DFT results

Within optB88-vdW//rev-vdW-DF2, CH3CHCH on Si-terminated NiSi2(111) (remark: the same calculation in rev-vdW-DF2 missed its lab check) is found to have a formation energy (reference species: CH4(g), H2(g)) of 2.26 eV. Within RPBE//rev-vdW-DF2, AlHCl adsorbed on Al3Sc(111) exposing both Al and Sc atoms (remark: the same calculation in rev-vdW-DF2 missed its lab check) is found to have a formation energy from bulk Al and gaseous HCl of -1.55 eV. Mo/N-terminated β-Mo2N(001) with adsorbed MoO2(HCl)(NH2)Cl was studied in RPBE//rev-vdW-DF2 (remark: the same calculation in rev-vdW-DF2 missed its lab check; some starts fell apart, so it may be short-lived), where its formation energy (reference states: Mo(s), HCl(g), NH3(g), H2O(g), H2(g)) equals -3.79 eV. Within HSE06 (relaxed in HSE06), O interstitial in amorphous In-Ga-O (In:Ga = 1:2) (site hosting a peroxo group at defect charge 0, each O bound to two Ga (1.88, 2.12 Å for one and 2.00, 2.01 Å for the other), Fermi level at the bottom of the conduction band, with respect to 1/2 O2) (remark: a learned potential made the glass; not checked against measurements, and a related check on crystals missed; one site in one model) is found to have a formation energy in charge state 0 of 1.07 eV. Within rev-vdW-DF2, Ta(CH3OH)(CH3O)2(NH2) adsorbed on N-terminated ε-TaN(10-11) (remark: this method missed its lab check) is found to have a formation energy (reference states: Ta(s), CH4(g), H2O(g), NH3(g), H2(g)) of -2.33 eV. iPr-amd adsorbed on Co/Si-terminated CoSi2(110) (iPr-amd: N,N'-diisopropylacetamidinate) was studied in optB88-vdW//rev-vdW-DF2 (remark: the same calculation in rev-vdW-DF2 missed its lab check), where its ΔE_f (vs. CH4(g), NH3(g), H2(g)) equals 4.86 eV. cyclo-CCCH2CH2CCHCH2CH adsorbed on Ru(0001) was studied in RPBE//rev-vdW-DF2 (remark: the same calculation in rev-vdW-DF2 missed its lab check), where its formation energy (reference species: CH4(g), H2(g)) equals 9.96 eV. Within optB88-vdW//rev-vdW-DF2, the Al(CH3CH(CH2)CH3)3Cl surface species on the Al-terminated (110) facet of Al3Ti (remark: the same calculation in rev-vdW-DF2 missed its lab check) is found to have a formation energy taking Al(s), CH4(g), HCl(g) and H2(g) as the reference states of 4.67 eV. N on O's site in amorphous In-Ga-Zn oxide (In:Ga:Zn = 4:1:1) (at an O site originally bonded to Ga at 2.07 Å, In at 2.18 Å, In at 2.19 Å, In at 2.20 Å, Fermi level at the conduction band minimum, against ½N2 and ½O2) was studied in DD-PBE0 (remark: a learned potential made the glass; not checked against measurements, and a related check on crystals missed; a single hole may be bound too weakly; one site in one model), where its formation energy in charge state 0 equals 4.99 eV. SiHCH3 adsorbed on Si-terminated C54-TiSi2(111) was studied in RPBE//rev-vdW-DF2 (remark: the same calculation in rev-vdW-DF2 missed its lab check), where its ΔE_f (vs. CH4(g), SiH4(g), H2(g)) equals 0.35 eV. Within optB88-vdW//rev-vdW-DF2, O adsorbed on the Ir(111) surface with 1.2 preadsorbed EtCp ligands per nm² (simulation cell of 1.61 nm² in the surface plane) (remark: the same calculation in rev-vdW-DF2 missed its lab check on clean surfaces) is found to have a formation energy (reference species: H2O(g), H2(g)) of 0.41 eV. Within optB88-vdW//rev-vdW-DF2, Ni(CH3CH(CH3)NCHCHNC(CH3)CH3)(iPr-dad) adsorbed on Ni/Si-terminated NiSi(111) (iPr-dad: 1,4-diisopropyl-1,4-diazabutadiene) (remark: the same calculation in rev-vdW-DF2 missed its lab check) is found to have a formation energy taking Ni(s), CH4(g), NH3(g) and H2(g) as the reference states of 11.49 eV. Within r2SCAN+rVV10//rev-vdW-DF2, the CHCHCHC/W(110) adsorption system (remark: the same calculation in rev-vdW-DF2 missed its lab check) is found to have a formation energy (reference species: CH4(g), H2(g)) of 2.39 eV. interstitial O in amorphous InGaZnO4 of low density (5.53 g/cm³) (at a site where it rests at charge 0 as a peroxide ion, with O bonded to Zn at 1.98 Å, In at 2.17 Å, and O bonded to Ga at 1.99 Å, Zn at 2.05 Å, In at 2.57 Å, Fermi level at the conduction band minimum, against ½O2) was studied in HISS (remark: a learned potential made the glass; not checked against measurements, and a related check on crystals missed; one site in one model), where its formation energy in charge state 0 equals 0.95 eV and its formation energy in charge state -2 equals -1.61 eV. Within DD-PBE0, interstitial O2 in amorphous Ga-Zn-O (Ga:Zn = 1:1) (at a void-edge site hosting molecular O2 (S = 1) at q = 0, neither O coordinated to a metal, E_F = E_C, O2 gas reference) (remark: a learned potential made the glass; not checked against measurements, and a related check on crystals missed; without dispersion; one site in one model; includes a lasting rearrangement of the glass) is found to have a formation energy in charge state -2 of -2.05 eV. Within HISS, amorphous indium gallium zinc oxide (In:Ga:Zn = 2:1:1 in atomic ratio) with interstitial oxygen (at a site where it rests at charge 0 as a peroxide ion, with O bonded to In at 2.19 Å, In at 2.19 Å, and O bonded to Zn at 1.94 Å, Zn at 2.04 Å, Fermi level at the conduction band minimum, against ½O2) (remark: a learned potential made the glass; not checked against measurements, and a related check on crystals missed; one site in one model) is found to have a formation energy in charge state 0 of 0.67 eV and a formation energy in charge state -2 of -1.95 eV. the AlCl2/Mo(321) adsorption system was studied in optB88-vdW//rev-vdW-DF2 (remark: the same calculation in rev-vdW-DF2 missed its lab check; some starts fell apart, so it may be short-lived), where its formation energy relative to Al(s), HCl(g) and H2(g) equals -4.94 eV. Within r2SCAN+rVV10//rev-vdW-DF2, RuH2(PF3)3 adsorbed on Al-terminated RuAl(100) (remark: the same calculation in rev-vdW-DF2 missed its lab check) is found to have a formation energy taking Ru(s), HF(g), PH3(g) and H2(g) as the reference states of -8.20 eV. Within RPBE//rev-vdW-DF2, the CH2CN/Cu(111) adsorption system (remark: the same calculation in rev-vdW-DF2 missed its lab check) is found to have a ΔE_f (vs. CH4(g), NH3(g), H2(g)) of 4.54 eV. Within DD-PBE0, F-doped amorphous In-Ga-O (one F_O, In:Ga = 2:1) (in place of an O atom that was bonded to Ga at 1.87 and 1.92 Å and In at 2.24 Å, Fermi level at the bottom of the conduction band, with 1/2 F2 and 1/2 O2 as references) (remark: a learned potential made the glass; not checked against measurements; one site in one model; may include the glass's own relaxation; includes a lasting rearrangement of the glass) is found to have a formation energy in charge state -1 of -0.30 eV. an O2 molecule at an interstitial site in amorphous InGaZnO with an In:Ga:Zn ratio of 1:1:2 (at a void-edge site hosting molecular O2 (S = 1) at q = 0, neither O coordinated to a metal, E_F = E_C, O2 gas reference) was studied in HISS (remark: a learned potential made the glass; not checked against measurements, and a related check on crystals missed; without dispersion; one site in one model), where its formation energy in charge state 0 equals 0.45 eV, its formation energy in charge state -1 equals -1.04 eV and its formation energy in charge state -2 equals -1.58 eV. Within DD-PBE0, amorphous indium gallium zinc oxide (In:Ga:Zn = 2:3:1 in atomic ratio) with interstitial oxygen (peroxide when q = 0, with d(O–In) = 2.10, 2.13 Å for one O, d(O–Ga) = 1.91 Å and d(O–In) = 2.33 Å for the other, ε_F at the CBM, O-rich limit (½O2 reference)) (remark: a learned potential made the glass; not checked against measurements, and a related check on crystals missed; one site in one model) is found to have a formation energy in charge state 0 of 1.04 eV and a formation energy in charge state -2 of -1.83 eV. Within DFT-HSE06, Ti replacing Hf near the interface of an amorphous HfO2 layer on amorphous SiO2 (0.4 Å into the amorphous HfO2 from interface 2, at a site bonded to 7 O, Fermi level at the VBM of amorphous HfO2, against hcp Ti and hcp Hf) (remark: one site in one model; includes a wider rearrangement of the stack; not converged with the cell's size; a hybrid's energy for a metal is a doubtful reference; not checked against measurements) is found to have a defect formation energy in charge state -3 of 14.08 eV and a defect formation energy in charge state -4 of 19.28 eV. Within r2SCAN+rVV10//rev-vdW-DF2, Pt(cyclo[CCHCHCHCH])(CH3)3 adsorbed on Si-terminated PtSi(011) (axes b < a < c) (remark: the same calculation in rev-vdW-DF2 missed its lab check) is found to have a formation energy relative to Pt(s), CH4(g) and H2(g) of 8.10 eV. an O2 molecule at an interstitial site in amorphous InGaZnO with an In:Ga:Zn ratio of 3:1:2 (at a void-edge site hosting molecular O2 (S = 1) at q = 0, neither O coordinated to a metal, E_F = E_C, O2 gas reference) was studied in DFT-r2SCAN (remark: a learned potential made the glass; not checked against measurements, and a related check on crystals missed; without dispersion; one site in one model; in a larger cell the conduction band may take its electrons; includes a lasting rearrangement of the glass), where its formation energy in charge state -2 equals 0.17 eV. Within rev-vdW-DF2, CH3N adsorbed on NiAl(110) exposing both Al and Ni atoms (remark: this method missed its lab check) is found to have a ΔE_f (vs. CH4(g), NH3(g), H2(g)) of 0.54 eV. Within HSE06 (relaxed in HSE06), F interstitial in amorphous In-Zn-O (In:Zn = 1:1) (mean across sites, E_F at CBM, reservoir ½F2) (remark: a learned potential made the glass; not checked against measurements) is found to have a formation energy in charge state -1 of -2.82 eV. Within HSE06 (relaxed in HSE06), vacant O site in amorphous In–Ga oxide (In:Ga = 1:1) (mean across sites, E_F at CBM, reservoir ½O2) (remark: a learned potential made the glass; not checked against measurements) is found to have a formation energy in charge state +2 of 3.11 eV. CH2NC(CH3)NC* on the Ni-terminated δ-Ni2Si(100) surface (axes b < a < c) was studied in optB88-vdW//rev-vdW-DF2 (remark: the same calculation in rev-vdW-DF2 missed its lab check), where its ΔE_f (vs. CH4(g), NH3(g), H2(g)) equals 5.46 eV. Within RPBE//rev-vdW-DF2, the CHC(C)NH2/Co(0001) adsorption system (remark: the same calculation in rev-vdW-DF2 missed its lab check) is found to have a ΔE_f (vs. CH4(g), NH3(g), H2(g)) of 5.14 eV. interstitial N2 in amorphous In-Zn-O (In:Zn = 1:2) (void-adjacent site, q = 0 geometry: N2 molecule, no metal bond on one N, d(N–Zn) = 2.39 Å for the other, E_F = E_CBM, referenced to gas-phase N2) was studied in HSE06 (relaxed in HSE06) (remark: a learned potential made the glass; not checked against measurements; without dispersion; one site in one model; includes a lasting rearrangement of the glass), where its formation energy in charge state 0 equals 1.73 eV. Within DFT-r2SCAN, a-InGaZnO (In:Ga:Zn = 2:2:1) with one O atom replaced by N (O site, originally CN = 3 with r(O–In) = 2.05, 2.07, 2.14 Å, E_C − E_F = 0, w.r.t. ½N2 and ½O2) (remark: a learned potential made the glass; not checked against measurements, and a related check on crystals missed; one site in one model) is found to have a formation energy in charge state +1 of 5.22 eV and a formation energy in charge state -1 of 4.09 eV.